DFT results

Mo (110), bare, reaction GaMe3 → GaMe2* + Me* (GaMe3 = trimethylgallium), in-plane cell area 1.12 nm², pressure of the gas 10 Pa; transition-state theory on r²SCAN+rVV10 (remark: this method missed its lab check on sticking probabilities; a lower, reacted state exists; an upper limit; no saddle was found); common logarithm of the net per-site reaction rate in s⁻¹ at 150 °C, competition from other reactions ignored 4.4; common logarithm of the net per-site reaction rate in s⁻¹ at 250 °C, competition from other reactions ignored 4.3; common logarithm of the net per-site reaction rate in s⁻¹ at 350 °C, competition from other reactions ignored 4.3; common logarithm of the net per-site reaction rate in s⁻¹ at 450 °C, competition from other reactions ignored 4.3
amorphous Si3N4 film surface with NH2 and NH site densities of 4.3 and 4.3 nm⁻², respectively, reaction [C5H9O2]* + Ru(tmm)(CO)3 → [C5H9O2]Ru(tmm)(CO)2* + CO (Ru(tmm)(CO)3 = tricarbonyl(trimethylenemethane)ruthenium) at a full inhibitor layer of pivalic acid (bound by tBuCOOH + NH2* → C5H9O2* + NH3; 3.4 per nm²), less one molecule per cell,, in-plane cell area 1.16 nm², pressure of the gas 10 Pa; transition-state theory on ωB97M-V//r²SCAN+rVV10 (remark: not checked against measurements; its edge-sharing tetrahedra may be unusually reactive; one patch of a glass that a learned potential made; the slab has a lower form; with estimated vibrations); common logarithm of the net per-site reaction rate in s⁻¹ at 150 °C, competition from other reactions ignored -11.6; common logarithm of the net per-site reaction rate in s⁻¹ at 250 °C, competition from other reactions ignored -9.5; common logarithm of the net per-site reaction rate in s⁻¹ at 350 °C, competition from other reactions ignored -8.0